First-principles data

According to r2SCAN, the (201) AlNb6Rh surface (Pm-3) has a surface energy of 2.40 J/m2.

At the Boltzmann equation in the hybrid HSE06 level, CdZnSe2 (I-42d) (temperature: 300) shows a mean lattice thermal conductivity in HSE06 at 300 K of 6.6 W/(m K), a lattice thermal conductivity in its worst direction at 300 K by the Boltzmann equation in HSE06 of 6.39 W/(m K), a ratio of the best direction's lattice thermal conductivity to the worst's at 300 K by the Boltzmann equation in HSE06 of 1.06, a mean width of the phonons, as a share of their frequency, at 300 K by the Boltzmann equation in HSE06 of 1.61 % and a share of the lattice thermal conductivity that is tunnelling between modes at 300 K by the Boltzmann equation in HSE06 of 2.02 %.

According to r2SCAN, CaP2S4Y5 (C2/m) has a least plasma energy over polarisations of 4.42 eV, a ratio of the second-greatest to the greatest of the three principal plasma energies of 0.90, a share of sunlight that a flat surface absorbs of 47 %, a transmittance of daylight through a film 10 nm thick of 90 %, a plasmonic quality −ε1/ε2 at 633 nm of 0.07 and a reflectance at 633 nm of 19 %.

At the r2SCAN level, Fe2Pd (P4/mmm) shows a density of 9.18 g/cm³, an energy above competing phases of 15 meV/atom, a cohesive energy of 4.55 eV/atom and a states at Fermi level of 0.57 per eV per atom.

According to r2SCAN, the (110) BeTe2Zn surface (Pna2_1) has a surface energy of 0.33 J/m2.

According to r2SCAN, Be2Ni3Si4 (Imm2) has a density of 4.65 g/cm³, an energy above competing phases of 69 meV/atom, a cohesive energy of 4.80 eV/atom and a states at Fermi level of 0.35 per eV per atom.

At the r2SCAN level, D019 Co3Pt shows a formation energy of -0.12 eV/atom.

At the r2SCAN level, delafossite AlAuO2 (R-3m) shows a mean linear thermal expansion at 300 K in the full quasi-harmonic approximation by r2SCAN of 7.4 10⁻⁶/K, a share of the positive part of the expansion at 300 K that modes with a negative Grüneisen parameter cancel, by r2SCAN of 0.00 % and a ratio of the lattice thermal conductivity to the linear expansion at 300 K in r2SCAN of 5.31 MW/m.

At the r2SCAN level, LiGaTi2O6 (Cm) shows a bulk modulus of 139 GPa.

According to r²SCAN, from the elastic constants, HfO4Si (I4_1/amd) has a longitudinal sound speed of a polycrystal of 7.49 km/s, a shear sound speed of a polycrystal of 4.06 km/s and a Debye temperature from the elastic constants of 602 K.

At the r2SCAN level, BaCd2Mg2Te5 (P-4m2) shows a formation energy of -1.03 eV/atom.

According to r²SCAN+rVV10, Ba4Bi2S (Pbam) has a theoretical band gap of 0.35 eV.

At the r2SCAN level, MgCdZnAs2 (I41/acd) shows a shear modulus of 25 GPa and a Young's modulus of 66 GPa.

According to r2SCAN, BaLi3Mg2Sb4Y (P2_1/m) has a formation energy of -0.95 eV/atom.

According to a learned potential, on a structure that the potential relaxed and DFT didn't, FeBeB (Cmcm) has a volume by a learned potential, on a structure that it relaxed and DFT didn't of 7.85 Å³ per atom, a formation energy by a learned potential, on a structure that it relaxed and DFT didn't of -0.235 eV per atom and an energy above rivals by a learned potential, on a structure that it relaxed and DFT didn't of 37 meV per atom.

According to r2SCAN, NaBa2Nb4O12 (P4/mmm) has a bulk modulus of 198 GPa.

According to r2SCAN, RbBa2TiO4F (I4/mcm) has a formation energy of -3.19 eV/atom.

At the time-dependent r²SCAN level, BaBe2S3 (Cmcm) shows a main peak of electron energy loss by TDDFT of 23.2 eV.

According to HSE06, Al6Ni7O18Sr (P-1) (temperature: 300) (remark: without scattering by spins) has a lattice thermal conductivity in its best direction at 300 K by the Boltzmann equation in HSE06 of 4.69 W/(m K), a mean lattice thermal conductivity with one isotope of each element at 300 K by the Boltzmann equation in HSE06 of 3.83 W/(m K), a lattice thermal conductivity along a at 300 K by the Boltzmann equation in HSE06 of 4.32 W/(m K), a lattice thermal conductivity along b at 300 K by the Boltzmann equation in HSE06 of 3.94 W/(m K) and a lattice thermal conductivity along c at 300 K by the Boltzmann equation in HSE06 of 3.47 W/(m K).

At the r2SCAN level, RbNb3Se3 (P21/m) shows a lowest optical vibration at Γ of -25 cm⁻¹ and a highest vibration at Γ, without the longitudinal shift of 258 cm⁻¹.

According to HSE06, Cs2GeTe3 (P-1) has a theoretical band gap of 1.65 eV.

According to r2SCAN, B4CoMn3 (Cmc2_1) has a density of 6.74 g/cm³, an energy above competing phases of 35 meV/atom, a cohesive energy of 5.29 eV/atom and a states at Fermi level of 0.39 per eV per atom.

At the r2SCAN level, O6SiTa3 (R-3m) shows a shear modulus of 74 GPa and a Young's modulus of 192 GPa.

According to r2SCAN, Si2(CN2)N2 (Cmc21) has a formation energy of -0.77 eV/atom.